First-principles data

Calculations on ScWF₆ (space group R3̄, rhombohedral) (absolute temperature 300 K) with r²SCAN+U yield a phonon frequency at which cumulative κ_lat reaches 50% of the total of 52 cm⁻¹ and a phonon frequency at which cumulative κ_lat reaches 90% of the total of 161 cm⁻¹. With r²SCAN, we obtain for CaAl₂P₂ (space group P6₃/mmc, hexagonal) (absolute temperature 300 K) a phonon frequency at which cumulative κ_lat reaches 50% of the total of 117 cm⁻¹ and a phonon frequency at which cumulative κ_lat reaches 90% of the total of 207 cm⁻¹. Calculations on Rb₂Ni₃S₄ (space group Fmmm, orthorhombic) (absolute temperature 600 K) with r²SCAN yield a phonon frequency at which cumulative κ_lat reaches 50% of the total of 56 cm⁻¹ and a phonon frequency at which cumulative κ_lat reaches 90% of the total of 172 cm⁻¹. With r²SCAN, we obtain for MgRu₂O₆ (space group P4₂/mnm, tetragonal) (absolute temperature 600 K) a phonon frequency at which cumulative κ_lat reaches 50% of the total of 86 cm⁻¹ and a phonon frequency at which cumulative κ_lat reaches 90% of the total of 244 cm⁻¹.